Ge3 Se1 Te2 [P3m1, No. 156]; HSE06; calculated widest gap near the Fermi level 0.719 eV; calculated gap between filled and empty levels 0.719 eV
F1 K1 O6 Te3 [R-3, No. 148], neutral O(i) defect, 44-atom cell; DD-r2SCANH; calculated widest gap near the Fermi level 4.940 eV; calculated gap between filled and empty levels 4.940 eV
cesium lithium magnesium sulfide CsLiMgS2 [C2/m, No. 12], P(S) defect (5-fold site), 1 in 12; r2SCAN+rVV10; calculated widest gap near the Fermi level 2.009 eV; calculated gap between filled and empty levels 0.996 eV
indium aluminum arsenide InAl5As6 [P-4m2, No. 115], C(As) defect (site 2 of 3), 1 in 12; DD-RSH-CAM (remark: doubtful: the k-points may have missed a band edge, or a crossing of bands); calculated widest gap near the Fermi level 1.248 eV
chalcopyrite MgGeP2, Pb(Ge) defect, 12.5% Pb; r²SCAN; calculated widest gap near the Fermi level 1.477 eV; calculated gap between filled and empty levels 1.477 eV [experiment: undoped MgGeP2 (sphalerite, F-43m): band gap 2.0 eV]
Mg3SeTe2 [Cc], Ca substituting for Mg (site 1 of 3), 1 in 18; PBE0; calculated widest gap near the Fermi level 3.837 eV; calculated gap between filled and empty levels 3.837 eV
calcium aluminum nickel oxide Ca4Al5NiO13 [P-42c, No. 112], middle pair; PBEsol (remark: doubtful); calculated widest gap near the Fermi level 1.484 eV
C2 Li1 Lu1 O6 [R-3, No. 148], Pb(Lu) defect, 1 in 4; PBEsol; calculated widest gap near the Fermi level 3.767 eV; calculated gap between filled and empty levels 0.000 eV
intermetallic K3AuSn4 [Pmmn, No. 59]; WC; calculated widest gap near the Fermi level 0.516 eV; calculated gap between filled and empty levels 0.516 eV
Cs1 P1 S3 [Immm, No. 71], Sb(S) defect (5-fold site), 1 in 18; PBEsol (remark: doubtful); calculated widest gap near the Fermi level 0.490 eV
FrTl2F7 [Cmmm]; r2SCAN-L; calculated widest gap near the Fermi level 2.226 eV; calculated gap between filled and empty levels 2.226 eV
As1 I1 Te1 [C2/m, No. 12], neutral Va(As) defect, 36-atom cell; HISS; calculated widest gap near the Fermi level 0.680 eV; largest spin moment on one atom 0.399 μB
Al1 Cu1 Se1 Te1 [I212121, No. 24], Sb(Se) defect, 1 in 8; r2SCAN+rVV10+SOC; calculated widest gap near the Fermi level 0.946 eV; calculated gap between filled and empty levels 0.000 eV
Ge1 O8 Si2 Sn1 [P-4, No. 81], H(O) defect (next to 1 Si), 1 in 16; DSH (remark: doubtful); calculated widest gap near the Fermi level 4.091 eV
gallium aluminum arsenide Ga3Al4As7 [Imm2, No. 44]; HSE06; calculated widest gap near the Fermi level 2.053 eV; calculated gap between filled and empty levels 2.053 eV
Hg1 In4 P4 S1 [R3m, No. 160], Se(S) defect, 1 in 4; DD-RSH-CAM; calculated widest gap near the Fermi level 1.123 eV; calculated gap between filled and empty levels 1.123 eV